First-principles data

Q: What does r²SCAN give for tetragonal Ni$_{4}$Rh [I4/mmm]?
A: The bulk modulus B is 224 GPa.